HSE06-D3(BJ)//r2SCAN+rVV10 predicts that RuO4 adsorbed on a full inhibitor layer of butanoic acid (bound by nPrCOOH + OH* → C4H7O2* + H2O; 3.4 per nm²), less one molecule per cell, on OH-terminated amorphous SiO2 (4.1 OH nm⁻²) (A = 1.45 nm² per cell) (remark: not checked against measurements; one patch of a glass that a learned potential made; the slab has a lower form) has a molecular adsorption energy, E(surface + molecule) − E(surface) − E(molecule) of -0.51 eV.